Calculated properties

1. sulvanite Cu$_3$NbS$_4$ (P-43m), +2% uniaxial strain along [001], other dimensions held: r2SCAN strain energy 2.220 meV/atom, applied uniaxial stress (σ > 0 for tension) 1.913 GPa
2. Al6SiGe (P-6m2), -1.5% uniaxial strain along [1-100]: PET-OMAD-S (machine-learned potential) strain energy 0.586 meV/atom, applied uniaxial stress (σ > 0 for tension) -0.821 GPa
3. YLuSi$_2$O$_7$ (C2/m), -1.5% biaxial strain in the (100) plane, other dimensions held: PET-OMat-S (machine-learned potential) strain energy 6.188 meV/atom, half-trace of the in-plane stress tensor (compression negative) -5.249 GPa
4. ordered Sn$_{0.5}$Ge$_{0.5}$O$_2$ (Cmmm), +1.5% uniaxial strain along [010], other dimensions held: PET-MAD-S 1.6 (machine-learned potential) strain energy 3.308 meV/atom, applied uniaxial stress (σ > 0 for tension) 6.476 GPa
5. Cu$_2$CoSnSe$_4$ (Fmm2), +3% uniaxial strain along [001], other dimensions held: MACE-MPA-0 (machine-learned potential) strain energy 4.374 meV/atom, applied uniaxial stress (σ > 0 for tension) 2.013 GPa
6. Ti$_7$NbC$_4$ (R3m), -1.2% biaxial strain in the (10-10) plane: PET-MAD-S 1.6 (machine-learned potential) strain energy 3.110 meV/atom, half-trace of the in-plane stress tensor (compression negative) -3.108 GPa
7. ScInN2 (R-3m), +0.8% biaxial strain in the (0001) plane: PET-OMat-S+D3(BJ) (machine-learned potential) strain energy 1.902 meV/atom, half-trace of the in-plane stress tensor (compression negative) 3.152 GPa
8. FeF$_3$ (Pm-3m), +0.8% biaxial strain in the (001) plane: PET-OMat-S (machine-learned potential) strain energy 1.519 meV/atom, half-trace of the in-plane stress tensor (compression negative) 2.004 GPa
9. SnGeSi$_4$ (P3m1), -1.5% uniaxial strain along [1-100]: MACE-MPA-0 (machine-learned potential) strain energy 1.519 meV/atom, applied uniaxial stress (σ > 0 for tension) -1.384 GPa
10. SnSSe, sheet, +2.4% biaxial strain in its plane: r2SCAN strain energy 12.23 meV/atom, avg. in-plane σ$_{2D}$ (tension > 0) 1.962 N/m
11. rock-salt AlAs (Fm-3m), +3% biaxial strain in the (001) plane, other dimensions held: GFN1-xTB (tight binding) strain energy 20.18 meV/atom, half-trace of the in-plane stress tensor (compression negative) 5.657 GPa
12. TiO2 (P3121), -0.5% uniaxial strain along [11-20]: rigid-ion Morse (force field) strain energy 0.097 meV/atom, applied uniaxial stress (σ > 0 for tension) -0.318 GPa
13. Hf$_2$ZrSe$_5$Te (Cm), -3% biaxial strain in the (100) plane: optB88-vdW strain energy 11.23 meV/atom, half-trace of the in-plane stress tensor (compression negative) -2.201 GPa
14. ordered Mg$_{0.25}$Zn$_{0.75}$O (P3m1), -2.4% biaxial strain in the (0001) plane: PET-OMAD-S (machine-learned potential) strain energy 9.506 meV/atom, half-trace of the in-plane stress tensor (compression negative) -5.288 GPa
15. NbW$_3$Se$_8$ (Pmm2), -1% biaxial strain in the (010) plane: LDA strain energy 3.053 meV/atom, half-trace of the in-plane stress tensor (compression negative) -2.540 GPa
16. B31 NiSi, -0.5% biaxial strain in the (100) plane: GFN1-xTB (tight binding) (remark: doubtful: it relaxed to a cell whose proportions differ from the given one's by over 8%) strain energy 0.128 meV/atom, half-trace of the in-plane stress tensor (compression negative) -0.569 GPa